monoclinic thallium mercury bromide TlHg₅Br₁₁ (C2/m, No. 12) by HSE06 hybrid DFT -> computed least direct gap 3.44 eV
cubic intermetallic LiBe₄Zn (F-43m, No. 216) by r2SCAN meta-GGA -> shear modulus 101.6 GPa, Young's modulus 225 GPa
half-Heusler LiMgBi by r2SCAN meta-GGA -> volume 26 Å³ per atom
orthorhombic intermetallic Gd₈Mg₄Ni₇ (Amm2, No. 38) by r2SCAN meta-GGA -> density 7.21 g/cm³, energy above competing phases 7 meV/atom, cohesive energy 4.02 eV/atom, states at Fermi level 0.71 per eV per atom
orthorhombic magnesium titanium molybdenum oxide MgTiMo₂O₆ (Imm2, No. 44) by r2SCAN+U -> density 5.12 g/cm³, energy above competing phases 188 meV/atom
monoclinic lithium beryllium cadmium phosphide Li₃BeCd₂P₃ (Cc, No. 9) by HSE06 hybrid DFT -> computed least direct gap 2.19 eV
monoclinic TlInO₂Cl₂ (P2/c, No. 13) by HSE06 hybrid DFT -> computed band gap 2.7 eV
tetragonal SBr₂ (I-42d, No. 122) by r2SCAN+D4 -> density 3.42 g/cm³, energy above competing phases 117 meV/atom
orthorhombic lanthanum yttrium aluminum oxide LaYAl₂O₆ (Pmc2₁, No. 26) by DFT (PBE) -> formation energy -3.3 eV per atom
UCuSi (P63/mmc) by r2SCAN meta-GGA -> volume 19 Å³ per atom
orthorhombic LaSbF₈ (Cccm, No. 66) by r2SCAN meta-GGA -> net magnetic moment 0.0 μB per atom
monoclinic AgO by r2SCAN meta-GGA -> computed least direct gap 0.41 eV
tetragonal zirconium tin telluride ZrSnTe (P4/nmm, No. 129) by r2SCAN meta-GGA -> formation energy -0.8 eV per atom
orthorhombic thallium calcium oxide Tl₂CaO₄ (Cmcm, No. 63) by HSE06 hybrid DFT -> computed least direct gap 1.32 eV
tetragonal cesium lithium magnesium iodide CsLiMgI₄ (I-4, No. 82) by r2SCAN meta-GGA -> density 3.41 g/cm³, energy above competing phases 25 meV/atom, cohesive energy 2.71 eV/atom
CoOsBe4 (Imm2) by r2SCAN meta-GGA -> largest atomic moment 1.02 μB, size of the spin polarisation at Fermi level 7 %